Calculated properties

reaction Mo((CH3)3CN)2(N(CH3)2)2* → Mo((CH3)3CN)2(CH3NCH2)(N(CH3)2)* + H* on Mo(111) / RPBE//rev-vdW-DF2 / intrinsic activation energy of the surface step, from the adsorbed reactant: 0.14 eV / E_a,app (from the gas-phase reactant): -0.20 eV
CH3NH* dissociation to CH3N* + H* at the (10-15) surface of ruthenium / rev-vdW-DF2 (remark: this method missed its lab check) / intrinsic activation energy of the surface step, from the adsorbed reactant: 0.95 eV
the reaction Ti(NH2)Cl4* → Ti(HCl)(NH)Cl3* on N/Ti-terminated TiN(100) / rev-vdW-DF2 (remark: this method missed its lab check) / intrinsic activation energy of the surface step, from the adsorbed reactant: 1.37 eV
the reaction Ir(CH2CCH2)* → Ir* + CH2CCH2* on Ir(211) / RPBE//rev-vdW-DF2 / intrinsic activation energy of the surface step, from the adsorbed reactant: 0.89 eV
PF2(ads) → PF(ads) + F(ads) on Si-terminated tetragonal MoSi2(112) / optB88-vdW//rev-vdW-DF2 (remark: the same calculation in rev-vdW-DF2 missed its lab check) / intrinsic activation energy of the surface step, from the adsorbed reactant: 0.70 eV
HCOOH* dissociation into HCO* and OH* on Rh(111) with 9.9 preadsorbed CO per nm², 1.01 nm² cell / rev-vdW-DF2 (remark: this method missed its lab check on clean surfaces' barriers; the barrier may be too high, as the path starts above the reactants' lowest state) / intrinsic activation energy of the surface step, from the adsorbed reactant: 1.48 eV / E_TS − E(separately adsorbed products): 0.66 eV / E_a,app (from the gas-phase reactant): 0.59 eV
the reaction CHC* → CH* + C* on Si-terminated NiSi2(111) / RPBE//rev-vdW-DF2 (remark: the surface itself rearranges) / intrinsic activation energy of the surface step, from the adsorbed reactant: 2.41 eV
SiH3SiH(ads) → SiH3(ads) + SiH(ads) on TaSi2(10-12) with Si termination / rev-vdW-DF2 (remark: this method missed its lab check) / intrinsic activation energy of the surface step, from the adsorbed reactant: 0.61 eV
the reaction Ta((CH3)3CNH2)N* → TaN* + (CH3)3CNH2* on N-terminated ε-TaN(10-11) / rev-vdW-DF2 (remark: this method missed its lab check) / intrinsic activation energy of the surface step, from the adsorbed reactant: 1.66 eV
the reaction CH4* → CH3* + H* on Si-terminated CoSi2(111) / r2SCAN+rVV10//rev-vdW-DF2 (remark: the same calculation in rev-vdW-DF2 missed its lab check; the barrier may be too low, as DFT didn't follow the whole path) / intrinsic activation energy of the surface step, from the adsorbed reactant: 1.13 eV / E_a,app (from the gas-phase reactant): 1.01 eV
reaction Ni(dmap)* → Ni(CH3N(CH3)CH2C(CH3)O)* + H* on Ni/Si-terminated NiSi(111), dmap: 1-dimethylamino-2-propoxide / rev-vdW-DF2 (remark: this method missed its lab check; the barrier may be too low, as DFT didn't follow the whole path) / intrinsic activation energy of the surface step, from the adsorbed reactant: 1.82 eV